Crystal  Case  Functional  Remark  Stable charge with the Fermi level at the VBM of amorphous InGaZnO4 [e]  Stable charge with the Fermi level at the CBM of amorphous InGaZnO4 [e]
single oxygen vacancy flanked by 2 N that substitute for 2 O, near the interface of amorphous SiO2 on amorphous InGaZnO4  0.3 Å into the a-SiO2 from interface 1  DFT (r2SCAN)  one site in one model; shallow levels aren't counted; involves a charge at which two N have bonded as N2 or its anion; the defect moves or rebonds away from this site; includes a wider rearrangement of the stack  4  0.00